amorphous In-Ga oxide (In:Ga = 1:1), O atom (bonded to 2 In and 1 Ga; 3.04 Å from the defect) at two interstitial H from a split H2 (charge 0; as one H on metal and a hydroxyl; the metals nearest to either H are In at 1.8 Å, Ga at 2.3 Å, In at 2.7 Å, In at 2.7 Å and In at 2.8 Å) / LAK on r²SCAN geometries (remark: such values missed their lab check; a learned potential made the glass) / quadrupole coupling C_Q of ¹⁷O: 4.84 MHz
zinc blende GaAs, As–vacancy defect pair (As(Ga)–V(Ga)), charge 0, spin 1/2, about C1 symmetry, nucleus: As with 3 Ga at 2.43 to 2.46 Å, with the most spin / HSE (remark: probably depends on the cell's size; rough, as it's sensitive to the k-mesh) / quadrupole coupling eQVzz/h of ⁷⁵As: 91.2 MHz / field-gradient asymmetry η: 0.14
monoclinic ZrO2 [P21/c], Hf on Zr's site next to interstitial H, charge +1, atom: Zr with 7 O at 2.04 to 2.25 Å, 2.7 Å from the defect / r²SCAN / Bader charge of Zr (ground state): 2.67 e / change in the Bader charge of Zr (from the perfect crystal): 0.01 e
clean GaP(110) surface, reaction P2(g) → P2* (adsorption of a growth species), 1.25 nm² supercell / r²SCAN+rVV10 / change in the cell's outward dipole (with the molecule adsorbed, from the slab before adsorption): -0.17 e Å
Ru at the coincidence-lattice interface between Ir(111) and Si-terminated 3C-SiC(111), solute on the most open Ir site, one per 0.77 nm², 4:3 cell match, 30° rotation, SiC strain 1.9% and 1.9% / r²SCAN (remark: not checked against measurements; an idealized interface, with no sites tried inside the SiC) / segregation energy from a substitutional site in bulk Ir (negative if bound): 0.05 eV
the second intermediate in the aqueous cleavage of the Ti-N bond of TiF3-NHTi(OH)3 (a cluster model of the oxidised surface of a nitride of Ti) by H2O2 (keeping its O-O bond), 3 further explicit waters, etchant at 1 mol/L, a path on which the metal first binds the new group; at this point: with the bond whole and a new group other than water on the metal / B3LYP-D4/C-PCM / Ti-N distance (bond to the leaving group): 2.146 Å
gas-phase dissociation S(NMe2)2 → S(NMe2) + NMe2 / CCSD(T)//ωB97X-D3(BJ) (remark: not checked against measurements) / bond dissociation energy at 0 K: 2.11 eV
Ga DB (As_2O back-bonded) near Al₂O₃/In₀.₅Ga₀.₅As(001) with cation termination, 0.5 Å into the In0.5Ga0.5As from interface 2, the lower cation-terminated (001) face of In0.5Ga0.5As against Al2O3, total charge 0, reaction: Ga-F + H2O → Ga-OH + HF / HSE (remark: one path at one site in one model; an end point may not be fully relaxed; the path dips below its start; not checked against measurements) / energy of the initial state relative to the neutral passivated site alone and H2O in the gas: 0.40 eV
an extra Mn atom in amorphous Si3N4, mean over cells' lowest sites / r²SCAN (remark: not checked against measurements; a learned potential made the glass; the guest binds to a flaw of the glass in some cells) / transition level above valence band (+2/+1): 1.37 eV / transition level above valence band (+1/0): 1.43 eV
hexagonal MoP [P6̄m2, #187], vacancy-assisted Pd migration, substitutional on the Mo site, paired with V_Mo / r²SCAN (remark: not checked against measurements; a structure wasn't relaxed in its final electronic state; an upper bound; activation energies built on it missed their lab check) / migration barrier (within the (001) plane): 3.88 eV / upper bound on the migration barrier (in all three dimensions): 5.28 eV / top of the highest hop in which the guest moves (above the lowest guest-vacancy pair): 0.84 eV
Ruddlesden-Popper Sr4Ti3O10 with 2 La for Sr and 2 Sc for Ti in 2 formula units, lowest arrangement found, stress-free, space group P1, the ideal Ruddlesden-Popper cell's axes a ≤ b / GGA-PBEsol (remark: not checked against measurements; the Ruddlesden-Popper cell can't hold tilts that may lower it) / lattice constant a: 3.914 Å / lattice constant b: 3.923 Å / lattice constant c: 28.441 Å / volume per formula unit: 218.34 Å³ / mean bond angle at the anions that join octahedra: 163.2 degrees / largest deviation of a cell angle from 90°: 0.3 degrees
Hf [P63/mmc], Mg on Hf's site / PBEsol on r²SCAN geometries (remark: not checked against measurements) / solution energy (against bulk Mg): 0.29 eV
reconstructed F-terminated amorphous Al₂O₃, one impact of a neutral 25 eV Ar atom, incident at 90° to the surface plane, undeflected path 1.32 Å from F and 1.45 Å from Al, respectively 0.7 Å above and 0.5 Å below the highest host atom, depth positive below that atom, target temperature 0 K / r²SCAN molecular dynamics (remark: one trajectory, not a mean; a learned potential made the glass) / kinetic energy of the slab (at 37 fs): 7.49 eV / kinetic energy of the slab (at 42.1 fs): 9.94 eV / kinetic energy of the slab (at 72.7 fs): 7.79 eV / kinetic energy of the slab (at 108.1 fs): 8.32 eV / kinetic energy of the slab (at 122.8 fs): 9.03 eV / kinetic energy of the slab (at 153.3 fs): 9.93 eV
HfZrO₄ [P2₁, #4], Er substitutional on Zr, ordered alloy, chemical potentials referenced to the elemental phases / r²SCAN with HSE06 band edges (remark: the guest's 4f shell is frozen; not checked against measurements) / formation energy with Fermi level in mid gap: 0.58 eV / most stable charge with Fermi level in mid gap: -1 e
MoOF₄(ads) → MoOF₃(ads) + F(ads) on Mo(110) at a C₂H₅ precoverage of 3.6 nm⁻², surface cell area 1.12 nm² / rev-vdW-DF2 (remark: this method missed its lab check on clean surfaces' barriers; the layer rearranges into a higher form than its reference, and a lower one may exist; it may split as it lands; the barrier may be too high, as the path starts above the reactants' lowest state) / activation barrier from the adsorbed reactant: 0.60 eV
subsurface interstitial F under the Si-terminated hexagonal MoSi2(10-11) surface, 1.4 F atoms/nm², most stable site 2.15 to 4.3 Å deep / rev-vdW-DF2 (remark: metastable, as a structure with a displaced host atom lies lower) / vibrational frequency of F in the fixed host (lowest of three modes): 288 cm⁻¹ / vibrational frequency of F in the fixed host (middle of three modes): 335 cm⁻¹ / vibrational frequency of F in the fixed host (highest of three modes): 476 cm⁻¹
the reaction NiH(tmeda)Cl* → Ni(tmeda)Cl* + H* on Ni(111), tmeda: tetramethylethylenediamine / r²SCAN+rVV10//rev-vdW-DF2 (remark: the same calculation in rev-vdW-DF2 missed its lab check) / activation barrier from the adsorbed reactant: 0.21 eV
4H-SiC [P63mc], B on Si's site next to Sc on Si's site, 4H polytype, charge -1, Cs symmetry, local vibrational mode: the 2nd highest of 4, mostly of atoms other than the defect's B, in a phonon gap / HSE06 at r²SCAN's lattice (remark: its lab check passed, but had no case like this) / harmonic wavenumber: 707 cm-1
a-In–Ga–Zn–O with cation ratio In:Ga:Zn = 2:3:1, O atom (neighbours Zn at 1.96 Å (which has 4 O), In at 2.11 Å (5 O), In at 2.23 Å (6 O), In at 2.46 Å (5 O); 2.14 Å from the defect) at an O vacancy (charge +2; the missing O was bonded to 2 In and 1 Ga; nearest metals In at 1.7 Å, Ga at 2.1 Å, In at 2.5 Å, Ga at 2.8 Å and Zn at 3.0 Å) / r²SCAN (remark: such values missed their lab check; a learned potential made the glass; includes a lasting rearrangement of the glass; the sign means little, as η is near 1) / quadrupole coupling C_Q of ¹⁷O: -1.46 MHz / field-gradient asymmetry η: 0.81
a-In–Ga–Zn–O with cation ratio In:Ga:Zn = 1:3:6, O atom (bonded to 4 Zn at 1.92 to 2.01 Å), defect-free, melt-quenched sample 5 / r²SCAN with semicore states (remark: such values missed their lab check; a learned potential made the glass) / quadrupole coupling C_Q of ¹⁷O: 1.14 MHz
Ge dangling bond (backed by two Si and one Ge) with added NH2 near the interface of SiO2 on relaxed Si0.25Ge0.75(001), in the Si₀.₂₅Ge₀.₇₅, 1.4 Å away from interface 1 / HSE (remark: one site in one model; the site was built around H, so may be tight; a lower structure may be missing; the passivant also bonds to other atoms; its depth differs with its charge; not checked against measurements) / passivation reaction energy (negative if exothermic) exchanging atoms with N2 molecules and H2 molecules (Fermi level at mid-gap of Si0.25Ge0.75): -1.22 eV / passivation reaction energy (negative if exothermic) from NH3, releasing 1/2 H2 (Fermi level at mid-gap of Si0.25Ge0.75): -0.10 eV
atomic H adsorbed on Si-terminated C54-TiSi2(111) precovered with 1.7 C6H6 per nm², surface cell area 1.82 nm² / RPBE//rev-vdW-DF2 (remark: the same calculation in rev-vdW-DF2 missed its lab check on clean surfaces) / formation energy (against H2(g)): -0.19 eV
wurtzite AlN [P6₃mc, #186], C–C defect pair (C(N)–C(N)), charge +3, spin 1/2, about Cs symmetry, nucleus: Al with 3 N at 1.81 to 2.19 Å, 2 C at 1.93 to 2.24 Å and 2 Al at 2.61 Å, 2.24 Å from the atom with the most spin / HSE (remark: the isotropic part lacks core polarization) / principal ²⁷Al hyperfine value (smallest in size): 130 MHz / principal ²⁷Al hyperfine value (middle in size): 131 MHz / principal ²⁷Al hyperfine value (largest in size): 176 MHz
chd adsorbed on Ru(0001) precovered with 2.9 PF3 per nm², 1.02 nm² cell, chd: 1,3-cyclohexadiene / optB88-vdW//rev-vdW-DF2 (remark: the same calculation in rev-vdW-DF2 missed its lab check on clean surfaces) / adsorption energy (negative if bound): -2.31 eV / change in adsorption energy from the clean surface (positive if weaker): -0.02 eV
Nb on Mo's site in amorphous MoN, mean over sites / RPBE on r²SCAN geometries (remark: not checked against measurements; a learned potential made the glass) / substitution energy (against bulk Nb and bulk Mo): -1.06 eV
gas-phase dissociative electron attachment e⁻ + La(OH)(OiPr)2 → La(OiPr)2⁻ + OH / r²SCAN-D4//ωB97X-D3(BJ) (remark: not checked against measurements) / thermochemical threshold energy at 0 K: 4.45 eV
C [Fd-3m], Zn on C's site, net spin 1 μB at charge -1 and 0 μB at charge -2 / HISS (remark: such values missed their lab check) / emission width at 0 K (electron capture at charge -1): 0.25 eV / emission width at 0 K (hole capture at charge -2): 0.24 eV
hydroxylated hexagonal La2O3(0001), with 10.0 OH per nm², band of the antisymmetric Hf-O stretch of O bonded to Hf and three La (mixed with the antisymmetric La-O stretch of O bonded to Hf and three La; one mode per cell) at the reacting site after the step O-H* + O-HfCl3* → (O)2HfCl2* + HCl (earlier: HfCl4 binds at O-H and loses Cl as HCl), 1.2 nm² cell / r²SCAN+rVV10 (remark: one of several forms of this termination; the product may have lower forms; less sure, as it couples to atoms that were held) / share of the named motion in the band: 41 %
RuCl₂(CO)₃* → RuCl₂(CO)₂* + CO* on H-precovered, Al-terminated RuAl(100) (13.0 H/nm²), surface cell area 1.07 nm² / RPBE//rev-vdW-DF2 (remark: the barrier may be too high, as the path starts above the reactants' lowest state; the layer rearranges into a higher form than its reference, and a lower one may exist; the clean surface's value is doubtful) / energy of the transition state less that on the clean surface, both relative to the gas: -0.09 eV
strontium- and tin-codoped wurtzite AlN, with 12.5% and 12.5% of cation sites occupied, respectively, stress-free, single Al₃₆Sr₆Sn₆N₄₈ special quasirandom structure, collective polarization reversal through the hexagonal-BN-like intermediate / DFT-LDA (remark: not checked against measurements) / switching barrier: 238.0 meV per formula unit / energy of the reversed state relative to the start, with the dopants left in place: -14.9 meV per formula unit / spontaneous polarization (half the charge switched along c): 123.5 μC/cm²
hexagonal MoS₂ [P6₃/mmc, #194], 2H polytype, [0001] uniaxial tension, all other stress components zero / r²SCAN+rVV10 / gap between the layers (at 15% tensile strain): 4.025 Å
a-In–Ga–Zn–O with cation ratio In:Ga:Zn = 1:1:4, Zn atom (bonded to 4 O; 3.41 Å from the defect) at an O vacancy holding one H (charge -1; as H on metal; the missing O was bonded to 2 Ga and 2 Zn; nearest metals Zn at 1.3 Å, Ga at 1.9 Å, Ga at 2.4 Å, Zn at 2.5 Å and Zn at 2.9 Å) / LAK on r²SCAN geometries (remark: such values missed their lab check; a learned potential made the glass; metals trap two of the electrons, and in HSE06 such forms are almost never as stable as charge +1) / quadrupole coupling C_Q of ⁶⁷Zn: -9.4 MHz